Simulation summary

Formula & Symmetry & experiment & Method & Remark & Formation energy per atom [eV per atom] \\
\hline
Ag5SbS4 & C2/m & - & MACE-MPA-0 (machine-learned potential) & - & 0.0 \\
α-V2O5 & Pmmn & formation enthalpy -1551.3 kJ/mol (298 K) & r²SCAN & doubtful: it includes the strain energy of another functional's geometry & -2.4 \\
NbFeO$_4$ & P$\bar{1}$ & - & PBE+U & - & -2.5 \\
AuCuIn2 & P3m1 & - & WC & doubtful: it includes the strain energy of another functional's geometry & 0.1 \\
AgTa$_2$Te$_4$ & P3m1 & - & MACE-MPA-0 (machine-learned potential) & doubtful: it includes the strain energy of another functional's geometry & -0.2 \\
Cu$_2$Pd$_3$ & R$\bar{3}$m & - & HSE & - & -0.1 \\
Y2Pt3PdSn2 & P3m1 & - & HSE & - & -1.2 \\
Co$_3$GeO$_4$ & I$\bar{4}$2m & - & GGA-PBEsol & - & -0.7 \\
ordered GeCdS$_{1.5}$Te$_{0.5}$ & Cm & - & GAM & doubtful: it includes the strain energy of another functional's geometry & -0.1 \\
Al$_4$NiPtAgRu & Pmmm & - & HSE & - & -0.7 \\
IrMn$_2$N & P$\bar{6}$m2 & - & GGA-PBEsol & - & -0.4 \\
Ba2TcSe4 & I4/mmm & - & r²SCAN & - & -1.4 \\